DFT results

ordered Mg3In1.5Al0.5 in P-3m1; DFT-r2SCAN; R at λ = 450 nm: 87 %; R at λ = 550 nm: 86 %; R at λ = 633 nm: 88 %; R at λ = 650 nm: 88 %
Au8CaCu4 in I4/mmm; DFT-r2SCAN; R at λ = 450 nm: 52 %; R at λ = 550 nm: 61 %; R at λ = 633 nm: 73 %; R at λ = 650 nm: 75 %
TaPt8Al2 in C2/m; DFT-r2SCAN; R at λ = 450 nm: 55 %; R at λ = 550 nm: 55 %; R at λ = 633 nm: 55 %; R at λ = 650 nm: 55 %
Zr3Zn4Al2 in C2/m; DFT-r2SCAN; R at λ = 450 nm: 41 %; R at λ = 550 nm: 47 %; R at λ = 633 nm: 50 %; R at λ = 650 nm: 50 %
CuFe2Rh in Cmmm; DFT-r2SCAN; R at λ = 450 nm: 59 %; R at λ = 550 nm: 60 %; R at λ = 633 nm: 62 %; R at λ = 650 nm: 62 %
Li4Hg in I4/m; DFT-r2SCAN; R at λ = 450 nm: 64 %; R at λ = 550 nm: 82 %; R at λ = 633 nm: 84 %; R at λ = 650 nm: 84 %
LaPdSn5 in P4/mmm; DFT-r2SCAN; R at λ = 450 nm: 64 %; R at λ = 550 nm: 68 %; R at λ = 633 nm: 70 %; R at λ = 650 nm: 70 %
La2Cu3Zn4Ga in P-4m2; DFT-r2SCAN; R at λ = 450 nm: 58 %; R at λ = 550 nm: 59 %; R at λ = 633 nm: 68 %; R at λ = 650 nm: 68 %